First-principles data

crystal, symmetry, case, functional, volume [Å³/atom]
NiCo₄Si₁₀, R-3m, -4.5% isotropic strain within the (10-10) plane, PET-OMat-S (machine-learned potential), 12
NiCuSn2, P-3m1, -, SevenNet-0 (machine-learned potential), 18